1. V_O in amorphous In-Sn-Zn-O (In:Sn:Zn = 3:1:2 at. ratio): DD-PBE0 (remark: a learned potential made the glass; not checked against measurements) standard deviation among sites of the lowest single-hop migration barrier of the vacancy, charge state +2 0.33 eV
2. V_O+H complex in a-InMgO with In:Mg = 5:1: hybrid DFT (HSE06) (remark: a learned potential made the glass; not checked against measurements) site-to-site spread (SD) of the lowest single-jump barrier, metal-site H to OH, q = +1 0.12 eV
3. interstitial hydrogen in amorphous indium tungsten oxide (In:W = 14:1): hybrid DFT (HSE06) (remark: a learned potential made the glass; not checked against measurements; in r2SCAN it would probably ionise first at most sites) σ(Ea,min) over sites for a single metal-to-metal H hop, q = -1 0.37 eV
4. interstitial chlorine in amorphous indium gallium zinc oxide (In:Ga:Zn = 5:1:6): DD-PBE0 (remark: a learned potential made the glass; not checked against measurements; a lower hop is often missed; one hop doesn't show how mobile it is) standard deviation over sites of the lowest single-hop barrier for Cl migration, charge -1 0.52 eV
5. interstitial chlorine in amorphous gallium zinc oxide (Ga:Zn = 1:1): HISS (remark: a learned potential made the glass; not checked against measurements; a lower hop is often missed; one hop doesn't show how mobile it is) standard deviation over sites of the lowest single-hop barrier for Cl migration, charge -1 0.69 eV
6. V_O in amorphous In-W-Zn-O (In:W:Zn = 3:1:2 at. ratio): DD-PBE0 (remark: a learned potential made the glass; not checked against measurements; in r2SCAN it would probably ionise first at most sites; a larger cell would probably lower r2SCAN's barrier at some sites) standard deviation among sites of the lowest single-hop migration barrier of the vacancy, charge state 0 0.67 eV